Calculations on NbSe5Ta (Cm) (under uniaxial strain of +1.5% in the [001] direction) with PBE yield a computed direct band gap of 0.696 eV.
With WC, we obtain for 2H-CSi an E − E(Pm) of -823.8 meV/atom.